First-principles data

bare Rh(111), surface Rh atom (bonded to 9 Rh, and to N of the adsorbate; 0.3 Å above the adsorbate-free surface's top heavy atom; one of 4 alike) beside reacted Ta(NMe2)5 (split into C8H24N4Ta (on Rh) and C2H6N (on Rh)), coverage 1.01 per nm² by PBEsol ΔSCF on r2SCAN+rVV10 geometries (remark: its lab check passed, but had no case like this; other products may be lower) -> Rh 3d5/2 XPS peak position on a Fermi-referenced binding-energy scale calibrated with one measured line 307.07 eV, rhodium 3d5/2 core-electron binding energy shift (ΔCEBE) from the same level in the substrate -0.15 eV